First-principles data

Calculations on a neutral Hf vacancy defect in Bi₂MnHf₃Sc₃ (P6̄2m) (27-atom cell) with DFT (PBEsol) yield a largest atomic shift in the host crystal of 0.298 Å.